First-principles data

Compound	System	Method	Remark	Result
amorphous MoO3 with an OH density of 4.1 nm⁻², as a model of native Mo oxide	bis(ethylcyclopentadienyl)ruthenium adsorbed on a full inhibitor layer of pyridine (bound by pyridine → C5H4N* + H*; 2.0 per nm²), less one molecule per cell,, 1.46 nm² cell	transition-state theory on r2SCAN+rVV10	not checked against measurements; one patch of a glass that a learned potential made; with estimated vibrations	molecular desorption activation energy from the local Arrhenius slope at 250 °C 0.87 eV; base-10 logarithm of the Arrhenius A factor for non-dissociative desorption in s⁻¹ at 250 °C 18.2; log10 of the molecular desorption rate constant in s⁻¹ at 150 °C 7.8; log10 of the molecular desorption rate constant in s⁻¹ at 250 °C 9.9; log10 of the molecular desorption rate constant in s⁻¹ at 350 °C 11.2
methylated amorphous SiO2 (a model of SiOCH), with 2.8 Si-CH3 and 1.4 OH per nm²	dicarbonyl(cyclopentadienyl)cobalt adsorbed on a full inhibitor layer of acetic acid (bound by AcOH + OH* → C2H3O2* + H2O; 0.7 per nm²), 1.45 nm² cell	transition-state theory on ωB97M-V//r2SCAN+rVV10	not checked against measurements; one patch of a glass that a learned potential made; the slab may have a lower form; with estimated vibrations	molecular desorption activation energy from the local Arrhenius slope at 250 °C 0.71 eV; log10 of the molecular desorption rate constant in s⁻¹ at 150 °C 8.7; log10 of the molecular desorption rate constant in s⁻¹ at 250 °C 10.4; log10 of the molecular desorption rate constant in s⁻¹ at 350 °C 11.5
pristine TiN(100)	Mo(CO)6 adsorbed on a full inhibitor layer of benzaldehyde (bound by benzaldehyde → benzaldehyde*; 2.2 per nm²), less one molecule per cell,, 1.78 nm² cell	transition-state theory on optB88-vdW//r2SCAN+rVV10	not checked against measurements; its electronic state is in doubt; with estimated vibrations	molecular desorption activation energy from the local Arrhenius slope at 250 °C 1.07 eV; log10 of the molecular desorption rate constant in s⁻¹ at 150 °C 6.1; log10 of the molecular desorption rate constant in s⁻¹ at 250 °C 8.5; log10 of the molecular desorption rate constant in s⁻¹ at 350 °C 10.2
clean a-HfO2 surface	tetrakis(tert-butoxo)hafnium adsorbed, 1.19 nm² cell	transition-state theory on r2SCAN+rVV10	crowded by its periodic images; one patch of a glass that a learned potential made	molecular desorption activation energy from the local Arrhenius slope at 250 °C 3.61 eV; base-10 logarithm of the Arrhenius A factor for non-dissociative desorption in s⁻¹ at 250 °C 23.9; log10 of the molecular desorption rate constant in s⁻¹ at 150 °C -19.1; log10 of the molecular desorption rate constant in s⁻¹ at 250 °C -10.9; log10 of the molecular desorption rate constant in s⁻¹ at 350 °C -5.3; log10 of the molecular desorption rate constant in s⁻¹ at 450 °C -1.3